DFT results

We ran LDA on Ge4 Pb1 Sn1 (Imm2, orthorhombic) and found that its mean atomic volume is 27 Å³/atom. We ran r2SCAN on Ag1 O3 Se1 (P2₁/m, monoclinic) (on the lattice of AgTeO3) and found that its lowest zone-centre optic mode frequency (negative when imaginary) is -303.1 cm^-1. When Ga1 Pt1 Zr1 (P6₃/mmc, hexagonal) is calculated with rev-vdW-DF2, the mean atomic volume is 17 Å³/atom. We ran PBEsol on Ti6PdSb2 (P-62m) and found that its formation energy from the elements is -0.5 eV per atom.